First-principles data

With HSE06-D3(BJ)//r2SCAN+rVV10, we obtain for the etch step I(g) → I (on the site's own Ge), with none of the surface's bonds parted (the first reaction of I• near the Ge-Ge back bond of (*Ge)3GeI) on Ge(111) capped by a monolayer of H, one on each topmost Ge (surface area of 1.25 nm² per cell) (remark: this method missed its lab check on barriers; a barrierless path may exist; a lower path may exist; another bond may react more easily; its electronic state is in doubt; semilocal DFT tends to lower or remove radicals' barriers; the saddle may be that of another motion; without the halogen atom's spin-orbit coupling) an E_TS relative to the separated reactants of -0.06 eV.

Calculations on the reaction Si-O + NH3 → Si-NH2 + H-O of one molecule with one Si-O bond in densified SiO₂ glass (attack at the Si of one SiO4 unit, 1.62 Å bond taken as typical, leaving O shared by 2 Si with a bridging angle of 125°) with rev-vdW-DF2 on r2SCAN+rVV10 geometries (remark: barely checked against measurements; the glass is a bond-switching model; probably about 0.2 eV too low, to judge by coupled cluster on molecules; a higher saddle may lie on the way) yield a ΔE‡ (relative to the separated gas molecule and glass) of 2.31 eV.

Calculations on the reaction Se-Se + H2 → Se-H + H-Se of one molecule with one Se-Se bond in As₂Se₃ glass (at one 2.37 Å bond picked for a low product, with the attacked Se bonded to 1 Se and 1 As, and the leaving Se to 1 Se and 1 As at an angle of 97° to the bond) with r2SCAN on r2SCAN+rVV10 geometries (remark: barely checked against measurements; a learned potential made the glass; other bonds change too; probably about 0.2 eV too low, to judge by coupled cluster on molecules) yield a ΔE‡ (relative to the separated gas molecule and glass) of 1.93 eV and an activation energy relative to the molecule's lowest-energy state next to the bond of 1.62 eV.

Calculations on the reaction C=C + NH3 → C(NH2)-CH of one molecule with one C=C bond in hydrogenated amorphous carbon with 36 atomic percent hydrogen (simulated as C₉₆H₅₄) (lowest identified by screening such bonds) with rev-vdW-DF2 on r2SCAN+rVV10 geometries (remark: barely checked against measurements; the glass is a bond-switching model; probably about 0.2 eV too low, to judge by coupled cluster on molecules) yield a ΔE‡ (relative to the separated gas molecule and glass) of 1.61 eV.